Simulation summary

Q: What does harmonic transition-state theory on rev-vdW-DF2 give for CH$_3$CCH* → CH$_3$CC* + H* on Al/Sc-terminated Al$_3$Sc(111) (remark: this method missed its lab check on barriers)?
A: The log10 k$_f$(200 °C) in s⁻¹ is -0.1, the log10 k$_f$(300 °C) in s⁻¹ is 2.3, the log10 k$_f$(400 °C) in s⁻¹ is 3.9, the common logarithm of the rate constant of the back reaction in s⁻¹ per site, at 300 °C and unit coverages is 4.4 and the log10 γ at 300 °C, γ = reaction probability per gas-surface collision is 0.0.

Task: estimate the PBEsol ΔSCF on r2SCAN+rVV10 geometries result for a surface C atom (bonded to 3 H, and to C of the adsorbate; 1.2 Å below the adsorbate-free surface's top heavy atom) beside reacted CF3COOH (turned into C3H4F3O2 (with CH3 from the slab, on Si)) on α-cristobalite SiO2(101) with 2.4 OSiMe3 and 2.4 OH per nm² (coverage 0.61 per nm²) (remark: its lab check passed, but had no case like this; one of several forms of this termination; other products may be lower).
Answer: C 1s core-electron binding energy (CEBE) from the adsorbate-free substrate's vacuum level on a scale anchored to one measured line 289.57 eV

Task: estimate the DFT (PBEsol) result for anatase-phase TiO$_2$ in which 1 Mg and 2 Sb replace Ti atoms in a cell of 8 formula units (fully optimized lattice, most stable atomic arrangement found) (remark: the same calculation in r2SCAN+rVV10 missed its lab check; these methods wrongly put other TiO2 phases below rutile).
Answer: relative phase energy E − E(rutile) 40.0 meV per formula unit

Task: estimate the r2SCAN-D4//ωB97X-D3(BJ) result for the gas-phase dissociation ScMe2 → ScMe + CH3 (remark: not checked against measurements).
Answer: BDE at 0 K 2.56 eV

Task: estimate the DFT (r2SCAN) result for a Zn atom (bonded to 4 O; 2.37 Å from the defect) at an O vacancy holding one H (charge -1; as H on metal; the missing O was bonded to 1 In, 2 Ga and 1 Zn; nearest metals Ga at 1.7 Å, Ga at 1.7 Å, Zn at 1.9 Å, In at 2.6 Å and Ga at 3.2 Å) in a-In–Ga–Zn–O with cation ratio In:Ga:Zn = 1:3:6 (remark: not checked against measurements; a learned potential made the glass; metals trap two of the electrons, and in HSE06 such forms are almost never as stable as charge +1; without the cell's charged background, about 0.2 eV higher per unit of positive charge; with the core hole its sign may differ).
Answer: initial-state Zn 1s core-level binding energy shift relative to the Zn average in the defect-free film -0.28 eV and ΔE$_B$(Zn 1s, initial state) with respect to the same site in the defect-free cell -0.08 eV

Task: estimate the DFT (r2SCAN) result for the O-site N dopant in low-density a-InGaZnO$_4$ (5.53 g/cc) (charge 0, with N bonded to Zn at 2.02 Å, In at 2.15 Å, In at 2.17 Å, Zn at 2.21 Å) (remark: a learned potential made the glass).
Answer: net Bader charge of that nitrogen atom -1.16 e

Task: estimate the hybrid DFT (HSE06) result for NbPSe (space group Immm) (r2SCAN structure, axes a < b < c).
Answer: ballistic-limit conductance per cross-sectional area, current crossing the (111) plane 0.281 ×10¹⁵ S/m²

Task: estimate the PBEsol ΔSCF on HSE06 geometries result for an O atom (bonded to 3 Hf at 2.04 to 2.15 Å; 1.3 Å into the amorphous Hf0.5Zr0.5O2 from the SiO2/Hf0.5Zr0.5O2 interface nearest the channel's lower face) in a stack of Hf0.5Zr0.5O2/SiO2 on Si(001) (remark: atoms' shifts narrowly missed their lab check; one small model of the interface; a final state kept from drawing electrons into an empty level; includes this model's interface dipole).
Answer: O 1s core-level shift (CLS) from the average BE inside the amorphous SiO$_2$ covering the channel's upper face -1.34 eV, initial-state part of ΔE$_B$(O 1s) w.r.t. the mean E$_B$ of interior sites in the amorphous SiO$_2$ atop the channel -0.13 eV and O 1s BE shift due to final-state effects, relative to the average line inside the amorphous SiO$_2$ layer on the upper side of the channel -1.21 eV

Q: What does DFT (PBEsol) give for w-AlN:Y with Y at 16.7% of cation sites ((0001) film, ε$_{xx}$ = ε$_{yy}$ = -3%, single SQS cell (Al$_{40}$Y$_8$N$_{48}$)) (remark: not checked against measurements)?
A: The piezoelectrically stiffened longitudinal sound velocity along the c axis is 9.43 km s⁻¹.

Task: estimate the LAK + Boltzmann transport with a constant relaxation time result for pyrite-type SiP2 (space group Pa-3) (r2SCAN structure) (remark: the same calculation in r2SCAN missed its lab check on Hall coefficients for a constant mean free path; the mean Hall coefficient's sign depends on the scattering that is assumed).
Answer: ordinary low-field Hall coefficient R$_H$ at 295 K (negative for electrons) -11.8 ×10⁻¹⁰ m³/C

Q: What does LAK + Boltzmann transport with a constant mean free path give for PdCu4 (space group P42/m) (r2SCAN structure) (remark: not checked against measurements)?
A: The orbital magnetoresistance with the field perpendicular to the current (three-axis average, field × mean free path = 100 T nm) is 7.6 %, the orbital magnetoresistance with the field perpendicular to the current (three-axis average, field × mean free path = 1000 T nm) is 120 %, the longitudinal orbital MR (three-axis average, field × mean free path = 100 T nm) is 4.2 % and the longitudinal orbital MR (three-axis average, field × mean free path = 1000 T nm) is 50 %.

Q: What does DFT (r2SCAN) give for 4H-SiC (P63mc) with a substitutional Ge concentration of 3.0×10²¹/cm³ (6.25% of C lattice sites) (neutral dopant in a periodic supercell, hexagonal site with 4 Si neighbors, undoped r2SCAN lattice parameters, 3m site symmetry, without SOC) (remark: not checked against measurements; another form is close in energy, and other methods may prefer it; the valence band edge is ill-defined)?
A: The doping shift ΔE$_v$ of the lowest-energy component of the split VB edge is -0.326 eV, the spectral weight w of the lowest-lying state split from the VB edge is 63 %, the energy shift upon doping of the second-lowest component of the split valence band maximum is 1.509 eV and the spectral weight of the second-lowest VBM-derived level is 30 %.

Q: What does scalar-relativistic ωB97M-V give for a neutral Ni atom interacting with a neutral Ag atom in vacuum (lowest electronic state found, relative to the separated-atom limit) (remark: not checked against measurements)?
A: The E$_{int}$ at R = 0.3 Å is 8320.0 eV, the E$_{int}$ at R = 0.35 Å is 5593.2 eV, the E$_{int}$ at R = 0.4 Å is 3882.4 eV, the E$_{int}$ at R = 0.45 Å is 2792.2 eV, the E$_{int}$ at R = 0.5 Å is 2036.5 eV and the E$_{int}$ at R = 0.6 Å is 1063.0 eV.

Q: What does rev-vdW-DF2 give for Ga adsorbed on free-standing single-layer GaSe (remark: a carrier spreads over the cell; such values missed their lab check)?
A: The ε(+/0) − E$_v$ is 1.52 eV, the E$_c$ − ε(+/0) is 0.34 eV, the ε(+1/0) vs. vacuum is -4.50 eV, the ε(0/-) − E$_v$ is 1.95 eV, the E$_c$ − ε(0/-) is -0.08 eV and the ε(0/-1) vs. vacuum is -4.07 eV.

Task: estimate the r2SCAN on r2SCAN+rVV10 geometries result for an N atom (bonded to N and C) of intact adsorbed benzotriazole on bare (0001) surface of α-Al$_2$O$_3$ (at a coverage of 0.73/nm²).
Answer: Bader charge on N in the ground state -0.56 e

Task: estimate the DFT (PBEsol) result for the Σ3 (111)[1-10] symmetric tilt grain boundary in fcc Cu (uniaxial strain along the GB normal at 0 K with no lateral strain, 12-site bicrystal supercell, shortest dimension 2.5 Å, 12 Å between GBs, E$_{cut}$ = 450 eV, zero strain at the clean bicrystal length, positive in tension).
Answer: normal component of stress at 18% extension 25.4 GPa and normal component of stress at 19.5% extension 26.0 GPa

Q: What does LAK on r2SCAN geometries give for an O atom (bonded to 2 In and 1 Ga at 1.86 to 2.05 Å) in a-In–Ga–Zn–O with cation ratio In:Ga:Zn = 2:1:2 (quenched, defect-free, sample ID 1) (remark: such values missed their lab check; a learned potential made the glass)?
A: The oxygen-17 quadrupolar coupling C_Q is 4.94 MHz.

Q: What does rev-vdW-DF2 give for HCHO adsorbed on the Pt(111) surface (remark: this method missed its lab check)?
A: The ΔE$_{ads}$ (negative for stable adsorption) is -0.72 eV and the ΔE$_{form}$ with CH$_4$, H$_2$O and H$_2$ gases as the energy reference is 1.62 eV.

Q: What does HSE06-D3(BJ)//r2SCAN+rVV10 give for the reaction N-H* + EtI → N-C2H5* + HI (EtI = iodoethane) on a-Si$_3$N$_4$ with an areal density of 4.3 per nm² for NH$_2$ and 4.3 per nm² for NH (cell footprint 1.16 nm²) (remark: not checked against measurements; its edge-sharing tetrahedra may be unusually reactive; one patch of a glass that a learned potential made; the slab has a lower form)?
A: The reaction energy to the fully separated products, referenced to the separated reactants is 0.20 eV.

Q: What does scalar-relativistic r2SCAN give for a neutral W atom interacting with a neutral Pt atom in vacuum (unrestricted formalism, lowest electronic state obtained)?
A: The excess of α over β electrons at an interatomic distance of 1.6 Å is 2, the excess of α over β electrons at an interatomic distance of 2 Å is 4 and the excess of α over β electrons at an interatomic distance of 2.2 Å is 4.

Task: estimate the scalar-relativistic r2SCAN result for a neutral C atom interacting with a neutral Ar atom in vacuum (unrestricted formalism, lowest electronic state obtained).
Answer: expectation value of S² at a separation of 0.1 Å 6.00, expectation value of S² at a separation of 0.125 Å 2.01, expectation value of S² at a separation of 0.15 Å 2.00, expectation value of S² at a separation of 0.2 Å 0.00, expectation value of S² at a separation of 0.25 Å 0.00 and expectation value of S² at a separation of 0.3 Å 0.00

Task: estimate the r2SCAN ΔSCF on r2SCAN+rVV10 geometries result for a surface Ir atom (bonded to H and 9 Ir; level with the adsorbate-free surface's top heavy atom; one of 4 alike) beside reacted H2S (split into S (on Ir) and 2 × H (on Ir)) on pristine Ir(111) (at a coverage of 0.98/nm²) (remark: other products may be lower).
Answer: Ir 4f7/2 core-electron binding energy (CEBE) from E$_F$ on a scale anchored to one measured line 60.35 eV, ΔBE(Ir 4f7/2) vs. the substrate peak -0.46 eV, initial-state part of BE(Ir 4f7/2) − BE(substrate Ir 4f7/2) -0.46 eV and final-state (screening) contribution to the Ir 4f7/2 binding energy shift from the substrate line 0.00 eV

Q: What does DFT (r2SCAN) give for an O atom (bonded to 4 In; 2.69 Å from the defect) at interstitial H (charge +1; as a hydroxyl; nearest metals Ga at 2.3 Å, In at 2.6 Å, In at 2.8 Å, In at 3.0 Å and In at 3.0 Å) in indium gallium oxide (amorphous, 3 In per 1 Ga) (remark: not checked against measurements; a learned potential made the glass; without the cell's charged background, about 0.2 eV higher per unit of positive charge; with the core hole its sign may differ)?
A: The initial-state O 1s core-level binding energy shift relative to the O average in the defect-free film is 0.43 eV and the ΔE$_B$(O 1s, initial state) with respect to the same site in the defect-free cell is -0.08 eV.

Q: What does hybrid DFT (HSE06) give for NiSi (space group Pmmn) (with the a axis shorter than b) (remark: not checked against measurements)?
A: The ballistic-limit conductance per cross-sectional area, current crossing the (001) plane is 0.592 ×10¹⁵ S/m², the ballistic-limit conductance per cross-sectional area, current crossing the (100) plane is 0.509 ×10¹⁵ S/m², the ballistic-limit conductance per cross-sectional area, current crossing the (010) plane is 0.491 ×10¹⁵ S/m², the ballistic-limit conductance per cross-sectional area, current crossing the (110) plane is 0.504 ×10¹⁵ S/m², the ballistic-limit conductance per cross-sectional area, current crossing the (101) plane is 0.572 ×10¹⁵ S/m² and the ballistic-limit conductance per cross-sectional area, current crossing the (011) plane is 0.554 ×10¹⁵ S/m².